Compound, Space group, Case, Theory, Remark, Result
amorphous oxide with a metal composition of In:Ga:Zn = 4:2:3, -, "O atom (bonded to 2 In, 1 Ga and 1 Zn; 3.15 Å from the defect) at interstitial H (charge -1; as a hydroxyl; nearest metals In at 2.3 Å, Zn at 2.5 Å, In at 2.6 Å, Zn at 2.8 Å and In at 2.9 Å)", HSE06 on r2SCAN geometries, "such values missed their lab check; a learned potential made the glass; metals trap two of the electrons, and in HSE06 such forms are almost never as stable as charge +1; includes a lasting rearrangement of the glass", ¹⁷O quadrupole coupling constant (C_Q) 2.49 MHz
a-InGaZnO4 cooled at a rate of 270 × 10¹² K/s, -, "O atom (bonded to 1 In and 2 Ga; 2.68 Å from the defect) at an O vacancy (charge 0; the missing O was bonded to 1 In, 2 Ga and 1 Zn; nearest metals Ga at 1.5 Å, Zn at 1.7 Å, Ga at 2.4 Å, In at 2.5 Å and In at 3.5 Å)", LAK on r2SCAN geometries, such values missed their lab check; a learned potential made the glass, ¹⁷O quadrupole coupling constant (C_Q) -5.13 MHz
the gas-phase dissociative electron attachment e⁻ + WFCl4 → WCl4⁻ + F, -, -, r2SCAN-D4//ωB97X-D3(BJ), not checked against measurements, 0 K thermochemical threshold energy 2.53 eV
"Σ5 (210) symmetric tilt grain boundary about the [001] axis in L12 Al3Sc, with Co substituting for Sc", -, boundary loaded with 0.89 solute atoms per nm², LAK + Landauer transport, the same calculation in r2SCAN missed its lab check on pure metals' clean boundaries; may not be converged, change in specific resistance relative to the clean grain boundary 0.5 fΩ m²; area-normalized resistance 2.06 fΩ m²; average reflection probability R 54.2 %; G/A (Landauer) 0.2633 ×10¹⁵ S/m²
"one Ar atom on free-standing monolayer 1H-WS2 with two S vacancies, one in each face and as close as they can be", -, -, RPBE-D3(0) on r2SCAN+rVV10 geometries, r2SCAN+rVV10 missed its lab check on the few such cases measured, "E_ads (physisorption, negative = bound) -0.155 eV"
isolated neutral Be–Br atom pair, -, "lowest-energy state found, zero impact parameter, as a function of c.m. collision energy", scalar-relativistic MP2, not checked against measurements, distance of closest approach at 1000 eV 0.3261 Å; distance of closest approach at 3000 eV 0.1928 Å
aqueous cleavage of the Si-H bond of Si-H on the dimer of a nine-atom cage cut from Si(100) and capped with H (a cluster model of silicon) by OH⁻, -, "3 extra explicit H2O, [etchant] = 1 M, associative pathway", ωB97M-V/C-PCM//B3LYP-D4, this method missed its lab check, "overall free-energy barrier ΔG‡ (25 °C, largest climb from the reactants or any earlier minimum) 67.7 kJ/mol; log10(k_Eyring/s⁻¹) per bond at 25 °C with 1 mol/L etchant 0.9"
niobium phosphide, "I41md, No. 109", "freestanding [100]-oriented nanowire, 1.21 nm in diameter,, 24 atoms/cell, cell formula Nb12P12", RPBE on rescaled r2SCAN geometries, not checked against measurements, "formation energy per atom relative to the parent bulk crystal at 0 K 0.698 eV/atom; energy relative to bulk, normalised to the nominal surface area (T = 0 K) 2.09 J m⁻²"
"TiSi2 deposition by thermal ALD on (111)-oriented, silicon-terminated C54 TiSi2 exposed to TiI4 and then SiH4 in each cycle", -, "doses: 10 Pa for 2 s then 100 Pa for 10 s, with 5 s purges", a mean-field microkinetic model on optB88-vdW//rev-vdW-DF2 (worse than guessing on published processes), "this model missed its lab check; some by-products' volatility is assumed; saturation is unsure, as dense layers rebuild the surface", "ALD window lower temperature limit, 50–400 °C scan 275 °C; high-temperature end of the ALD window for a scan from 50 to 400 °C 400 °C"
Ti, P63/mmc, "F trapped at a vacancy, F next to 5 Ti, including the vacancy's formation, F taken from HF with release of H2", PBEsol on rescaled r2SCAN geometries, not checked against measurements, solution energy without ZPE correction 0.82 eV; ΔE_sol (with r2SCAN ZPE correction) 0.76 eV
the aqueous reaction H3PO4 + Hf(OH)3(NHHf(OH)3) → P(O)(OH)2(OHf(OH)3) + Hf(OH)3(NH2), -, "undissociated molecules at 1 mol/L in pure water, no explicit solvent", ωB97M-V/SMD//B3LYP-D4, checked against only a few measurements, ΔrG(25 °C) -79.6 kJ/mol; ΔE_rxn (electronic) -94.6 kJ/mol
aqueous reaction H2O + H16O2Si10 (SMILES O[Si]1(O)[SiH]2[SiH2][SiH]3[SiH2][SiH]([SiH2]2)[SiH2][SiH]1[SiH2]3) → H18O3Si10 (SMILES O[Si](O)(O)[SiH]1[SiH2][SiH]2[SiH2][SiH2][SiH2][SiH]([SiH2]2)[SiH2]1), -, "1 M undissociated species in pure water, implicit solvent only", r2SCAN-D4/SMD//B3LYP-D4, checked against only a few measurements, ΔrG(25 °C) -73.4 kJ/mol